Computed values

## LuZrGe4 (space group Pm)
DFT (PBEsol) results
remark: doubtful: it relaxed to a cell whose proportions differ from the given one's by over 8%; without LO-TO splitting
top optical phonon: 251 cm-1